compound & symmetry & method & remark & magnetic moment per atom [μB/atom] \\
\hline
KAlTaO3F3 & I212121 & r2SCAN meta-GGA & - & 0.00 \\
La6Cu7ScO14 & R-3 & r2SCANh & - & 0.00 \\
Mg5TeSe4 & I4/m & r2SCAN+rVV10 & - & 0.00 \\
KNiO2 & C2/m & r2SCAN+U & the magnetic order is undecided & 0.25 \\
Bi$_2$Ta$_2$N & P$\bar{3}$m1 & r2SCAN meta-GGA & - & 0.00 \\
Cs$_6$C$_{32}$Te$_9$ & Pmm2 & r2SCAN+rVV10 & - & 0.00 \\
double perovskite IrMgLa$_2$O$_6$ & - & r2SCAN meta-GGA & - & 0.00 \\
Mn15SrTeS15 & R3m, no. 160 & HSE06 hybrid DFT & - & 0.16 \\
Ti$_4$La$_3$O$_{12}$ & Im$\bar{3}$ & r2SCAN meta-GGA & - & 0.00 \\
Ti$_{12}$O$_{23}$ & C2/m & r2SCAN meta-GGA & the magnetic order is undecided & 0.04 \\
rammelsbergite (NiAs2) & Pnnm & r2SCAN meta-GGA & - & 0.00 \\
Sc$_{31}$AgSe$_{32}$S$_{16}$ & P$\bar{1}$ & r2SCANh & - & 0.00 \\